r2SCAN+rVV10 predicts that the reaction C5H7O2* + H2O → Hacac + OH* at a full inhibitor layer of acetylacetone (enol) (bound by Hacac + OH* → C5H7O2* + H2O; 3.3 per nm²) on a-HfO2 with an OH site density of 6.7 sites/nm² (1.19 nm² cell) (remark: this method missed its lab check on layers' densities and losses; a lower path may exist; one patch of a glass that a learned potential made; the saddle may be that of another motion) has an Ea from the adsorbed state of 2.06 eV and a transition-state energy relative to the separated reactants of 1.14 eV. transition-state theory on rev-vdW-DF2//r2SCAN+rVV10 predicts that the reaction [CH3S]* + Mo(CO)6 → [CH3S]Mo(CO)5* + CO at a full inhibitor layer of methanethiol (bound by MeSH → CH3S* + ½ H2; 6.2 per nm²) on bare TiN(100) (1.78 nm² cell, gas at 10 Pa) (remark: not checked against measurements; from a constrained structure, not a true saddle; with estimated vibrations) has an activation energy for reaction out of the adsorbed state from the Arrhenius equation at 250 °C of 1.59 eV, a common logarithm of the forward reaction rate coefficient (per second, from the adsorbed state) at 250 °C of -4.7, a log10(k_rev/s⁻¹) at 250 °C of 6.2 and a log10 of the reactive uptake coefficient at 250 °C of -19.0. transition-state theory on r2SCAN+rVV10 predicts that the reaction MoOF4 → MoF4* + O* at a full inhibitor layer of aniline (bound by aniline → C6H6N* + ½ H2; 2.7 per nm²), less one molecule per cell, on bare W(110) (1.48 nm² cell, gas at 10 Pa) (remark: not checked against measurements; from a constrained structure, not a true saddle; the product can fall back, so it assumes a further step that takes 1 s; with estimated vibrations) has a log10 of the net turnover frequency in s⁻¹ at 250 °C, neglecting competing reactions of 3.4, a log10 of the net turnover frequency in s⁻¹ at 400 °C, neglecting competing reactions of 2.9 and a log10 of the net turnover frequency in s⁻¹ at 550 °C, neglecting competing reactions of 2.5. HSE06-D3(BJ)//r2SCAN+rVV10 gives the reaction [C7H5O2]* + HfCl4 → Cl* + [C7H5O2]HfCl3 at a full inhibitor layer of benzoic acid (bound by PhCOOH + OH* → C7H5O2* + H2O; 3.4 per nm²) on amorphous SiO2 with 4.1 OH per nm² (1.45 nm² cell) (remark: not checked against measurements; one patch of a glass that a learned potential made; the slab has a lower form) an energy of the adsorbed products relative to the separated reactants of -0.51 eV and a reaction energy between isolated reactants and isolated products of 0.37 eV.